Computed values

When Fe replacing In near the interface of an amorphous HfO₂ layer on amorphous In₂O₃ (distance from interface 1 into the amorphous In₂O₃: 3.0 Å) is calculated with HSE06 (remark: one site in one model; a metastable level; the glass itself may hold the carrier), the transition level above valence band of amorphous In2O3 (+1/0) is 1.30 eV.